Computed values

When an isolated pair of neutral N and Pd atoms (lowest electronic state found) is calculated with scalar-relativistic r2SCAN, the highest occupied molecular orbital (HOMO) energy at r = 1 Å is -4.36 eV, the highest occupied molecular orbital (HOMO) energy at r = 1.1 Å is -4.59 eV, the highest occupied molecular orbital (HOMO) energy at r = 1.2 Å is -4.81 eV, the highest occupied molecular orbital (HOMO) energy at r = 1.3 Å is -5.06 eV, the highest occupied molecular orbital (HOMO) energy at r = 1.4 Å is -5.30 eV and the highest occupied molecular orbital (HOMO) energy at r = 1.5 Å is -5.49 eV.
We ran scalar-relativistic r2SCAN on an isolated neutral C–Ge atom pair (lowest electronic state found) and found that its highest occupied molecular orbital (HOMO) energy at r = 0.125 Å is -2.85 eV, its highest occupied molecular orbital (HOMO) energy at r = 0.15 Å is -3.67 eV, its highest occupied molecular orbital (HOMO) energy at r = 0.2 Å is -3.97 eV, its highest occupied molecular orbital (HOMO) energy at r = 0.25 Å is -3.78 eV, its highest occupied molecular orbital (HOMO) energy at r = 0.3 Å is -3.63 eV and its highest occupied molecular orbital (HOMO) energy at r = 0.35 Å is -3.92 eV.
We ran scalar-relativistic r2SCAN on an isolated neutral Xe–Ba atom pair (lowest electronic state found) and found that its highest occupied molecular orbital (HOMO) energy at r = 2.4 Å is -2.76 eV, its highest occupied molecular orbital (HOMO) energy at r = 2.6 Å is -2.76 eV, its highest occupied molecular orbital (HOMO) energy at r = 2.8 Å is -2.77 eV, its highest occupied molecular orbital (HOMO) energy at r = 3 Å is -2.80 eV, its highest occupied molecular orbital (HOMO) energy at r = 3.25 Å is -2.85 eV and its highest occupied molecular orbital (HOMO) energy at r = 3.5 Å is -2.92 eV.
When an isolated neutral Ni–W atom pair (lowest electronic state found) is calculated with scalar-relativistic r2SCAN, the highest occupied molecular orbital (HOMO) energy at r = 0.35 Å is -5.72 eV, the highest occupied molecular orbital (HOMO) energy at r = 0.4 Å is -6.48 eV, the highest occupied molecular orbital (HOMO) energy at r = 0.45 Å is -5.36 eV, the highest occupied molecular orbital (HOMO) energy at r = 0.5 Å is -4.93 eV, the highest occupied molecular orbital (HOMO) energy at r = 0.6 Å is -4.45 eV and the highest occupied molecular orbital (HOMO) energy at r = 0.7 Å is -5.08 eV.